crystal; symmetry; system; measured; method; remark; conduction-band effective mass [m_e]
zinc metasilicate; No. 72; -; -; DFT-PBE; -; 0.46
BST 50/50; No. 99; -; -; DFT-PBE; -; 0.64
tetragonal germanium oxide; -; at 4.5 GPa; -; mBJ; -; 0.30
polar orthorhombic zirconium oxide; -; -; -; DFT-PBEsol; doubtful; 1.81
TiC3O8; No. 12; -; -; DFT-PBE; doubtful: the gap is so narrow that the bands may be inverted; 0.71
Ge7Si3; No. 160; -; -; DFT-PBEsol; doubtful; 0.04
Sc2CaHfO6; No. 148; at 3 GPa; -; DFT-PBEsol; doubtful; 1.40
high quartz (silicon dioxide); -; +0.75% biaxial strain in the (10-10) plane; SiO2 (amorphous): electron mass = 0.5 m_e (film, tunnelling effective mass, thermally grown thin oxide, Fowler-Nordheim tunnelling); PBE+D3(BJ); -; 0.52
Ba2ZrTiO6; No. 123; -2.4% biaxial strain in the (001) plane; -; DFT-PBE; -; 0.55
LuScSi2Se7; C2; at 8 GPa; -; TPSS; -; 0.44
cubic caesium silver indium chloride; -; -; -; r²SCAN+D3(BJ)+SOC; -; 0.30
WMoS2Se2; No. 156; -1% biaxial strain in the (0001) plane; -; optB88-vdW; -; 0.49
PbSnOF2; Pmmn; -; -; DFT-PBEsol; -; 0.47
Ga3AlP3As; No. 160; -4.5% biaxial strain in the (11-20) plane, other dimensions held; -; DFT-PBEsol; -; 0.34
MoSeTe; No. 186; -; -; DFT (LDA); -; 0.48
InGaSe2; No. 23; -; -; mBJ; -; 0.46